glassy ZrF4, reaction Zr(NH3)* + 4 F* → Zr vacancy + ZrF4(NH3)(g) at a top Zr atom (originally bonded to 6 F), surface unit cell of 1.39 nm²
functional: rev-vdW-DF2//r2SCAN+rVV10
remark: not checked against measurements; one site of one small amorphous model
desorption energy of the volatile etch product: 2.79 eV

amorphous Al2O3 with 7.2 OH per nm², Mo atom (in C12H31MoN4; bonded to 4 N, and to O of the surface) of reacted Mo(NtBu)2(NMe2)2 (turned into C12H31MoN4 (with H from the slab, on O)), coverage 0.45 per nm²
functional: r2SCAN on r2SCAN+rVV10 geometries
remark: one small patch, and a learned potential made the glass; the surface is metastable, as it has a lower form; other products may be lower
ground-state QTAIM charge of Mo: 2.25 e
final-state partial charge on Mo from Bader analysis, including the charge of the core hole: 1.92 e
Bader electrons gained by the adsorbate upon core-hole creation (overestimates the charge transfer): 0.15

second transition state in the aqueous oxidation of the Si-H bond of Si(SiH3)F2-H (a cluster model of silicon) by ClO⁻, 3 further explicit waters, etchant at 1 mol/L, multistep oxidation; at this point: H-O forms, Si-H breaks and O-Cl breaks
functional: B3LYP-D4/C-PCM
r(Si–H_leaving): 1.587 angstrom
unsigned wavenumber of the imaginary mode: 422 cm^-1

wurtzite AlN, Fe incorporated on the Al sublattice, charge -1, spin 2, about Cs symmetry, nucleus: Al with 4 N at 1.84 to 1.91 Å, 3.09 Å from the atom with the most spin
functional: r2SCAN on HSE06 geometries
²⁷Al CQ: -4.24 MHz
net spin within the atom's Voronoi cell: 0.005 electrons

zinc-blende GaAs (F-43m), Zn on Ga's site next to a vacancy of Ga, net spin 2 μB at charge 0 and 1 μB at charge -1
functional: HSE06 hybrid DFT
remark: the same atoms are lower as another defect; it has rearranged away from the named sites
ΔQ in the one-dimensional configuration coordinate diagram (0/-1): 12.78 amu^½ Å
largest atomic displacement between the 0 and -1 charge states: 1.23 angstrom

Ru(cyclo[C(CH2CH2)CHCHCHCHCH]) adsorbed on Ru(10-15) precovered with 13.3 O atoms per nm², 1.35 nm² surface supercell
functional: rev-vdW-DF2
remark: the layer rearranges into a higher form than its reference, and a lower one may exist; the search may have missed a lower arrangement of the layer
shortest Ru_ads–Ru_surf distance: 2.59 angstrom
Ru–C bond distance in the adsorbate: 2.14 angstrom
longest intra-adsorbate C-C bond length: 1.53 angstrom

Ta2N (P-31m), S interstitial migration, in its equilibrium configuration S kicks out a host N atom and occupies its site
functional: r2SCAN+rVV10 on rescaled r2SCAN geometries
remark: not checked against measurements; the lowest interstitial has a host atom off its site, which may take a high barrier to reach; in the undisturbed crystal it would dissolve less, bind to vacancies more strongly and perhaps move faster; reaching this path from the most stable site may cost more
activation barrier for 3D migration neglecting zero-point vibrational energy: 3.17 eV
ZPE-corrected 3D migration barrier (ZPE from r2SCAN): 3.15 eV

HCHO* → HCO* + H* on Rh(111) with 2.5 nm⁻² of preadsorbed N,N'-dimethylacetamidinate, 1.57 nm² cell, Me-amd: N,N'-dimethylacetamidinate
functional: optB88-vdW//rev-vdW-DF2
remark: the same calculation in rev-vdW-DF2 missed its lab check on clean surfaces' barriers
barrier height from the adsorbed reactant to the transition state: 0.19 eV
Ea of the reverse step, with the products adsorbed apart as the reference: 0.65 eV

bond-cleaving attack of HF, accompanied by H3PO4, on the Si–N bond of the Si3N4 cluster model Si(NH2)(OH)2-N(SiH3)2 in water, associative route in 1 M pre-associated etchant with 3 extra explicit solvent waters
functional: ωB97M-V/SMD//B3LYP-D4
remark: this method missed its lab check; probably overstates the barrier, as another protonated group would leave first; ωB97M-V's Si-N barriers are far below those from measured etch rates
largest free energy barrier at 25 °C measured from the reactants or any preceding minimum: 27.9 kJ mol⁻¹
common logarithm of the transition-state theory (TST) rate per bond per second with 1 molar pre-associated etchant at 25 °C: 7.9

bare Ir(111), gain peak (mostly the umbrella of CH3 bonded to Si) in the infrared difference spectrum (after less before, reacting groups only, field normal to the surface, 20 cm-1 line width) of the step SiHMe3 → SiMe3* + H*, 1.0 nm² cell
functional: r2SCAN+rVV10
remark: such values missed their lab check in r2SCAN+rVV10; the product may have lower forms
wave number (harmonic): 1257 cm^-1

monoclinic HfO2 (P21/c), La on Hf's site next to W on Hf's site, charge 0, spin 1/2, about C1 symmetry, nucleus: O with 1 W at 1.94 Å and 2 Hf at 2.16 to 2.17 Å, 1.94 Å from the atom with the most spin
functional: PBEsol on HSE06 geometries
a_iso(¹⁷O): 3.18 MHz
anisotropic ¹⁷O hyperfine coupling constant b (A∥ = a + 2b): -5.22 MHz
¹⁷O quadrupole coupling constant: -2.50 MHz
net spin within the atom's Voronoi cell: 0.038 electrons

amorphous ternary oxide containing indium and gallium in a mole ratio of 3 to 1, O atom (bonded to 4 In; 3.72 Å from the defect) at interstitial H (charge +1; as a hydroxyl; nearest metals In at 2.4 Å, In at 2.6 Å, Ga at 2.8 Å, In at 2.8 Å and In at 3.0 Å)
functional: LAK on r2SCAN geometries
remark: such values missed their lab check; a learned potential made the glass; includes a lasting rearrangement of the glass; the sign means little, as η is near 1
¹⁷O QCC (C_Q): -1.71 MHz

C (Fd-3m), Be on C's site, charge +1, 3 unpaired electrons, no free-carrier scattering
functional: r2SCAN + T-matrix and Boltzmann transport
remark: this method missed its lab check on dopants that give free carriers; leaves out scattering by the defect's spin or reorientation
κL at 300 K with 1 × 10¹⁷ defects/cm³: 2330 W m⁻¹ K⁻¹
κph (T = 300 K, n_def = 1 × 10¹⁸ cm⁻³): 2250 W m⁻¹ K⁻¹
lattice thermal conductivity at 300 K for a defect concentration of 1 × 10¹⁹ cm⁻³: 1760 W m⁻¹ K⁻¹
lattice contribution to the thermal conductivity at 300 K with 1 × 10²⁰ defects per cm³: 872 W m⁻¹ K⁻¹
κph (T = 300 K, n_def = 1 × 10²¹ cm⁻³): 338 W m⁻¹ K⁻¹

amorphous ternary oxide containing gallium and zinc in a mole ratio of 1 to 1, O atom (bonded to 2 Ga and 2 Zn; 2.96 Å from the defect) at an O vacancy holding one H (charge +1; as H on metal; the missing O was bonded to 2 Ga and 1 Zn; nearest metals Ga at 1.8 Å, Zn at 2.0 Å, Ga at 3.1 Å, Ga at 3.5 Å and Zn at 3.6 Å)
functional: LAK on r2SCAN geometries
remark: such values missed their lab check; a learned potential made the glass
¹⁷O QCC (C_Q): -3.83 MHz

rutile TiO2 with 2 Sc for Ti and 1 O vacancy in 24 formula units, lowest arrangement found, stress-free, space group P1, the ideal rutile cell's axes a ≤ b
functional: r2SCAN+rVV10
remark: not checked against measurements; the cell is polar, so this may be a frozen ferroelectric's response; undoped rutile TiO2 comes out much too soft; includes local shifts around the defects
ionic polarization P_ion (nominal charges): 1.5 μC cm⁻²

clean (-111)-oriented monoclinic ZrO2 surface, N atom (in C12H29N3Ta; bonded to 2 C and Ta; one of 2 alike) of reacted Ta(NtBu)(NEt2)3 (split into C12H29N3Ta (on O and Zr) and C4H10N (on Zr)), surface coverage 0.56 nm⁻²
functional: r2SCAN on r2SCAN+rVV10 geometries
remark: other products may be lower
ground-state QTAIM charge of N: -1.28 e
final-state partial charge on N from Bader analysis, including the charge of the core hole: -1.18 e
Bader electrons gained by the adsorbate upon core-hole creation (overestimates the charge transfer): 0.18
range of initial-state N 1s core-level shifts among like atoms (max − min): 0.08 eV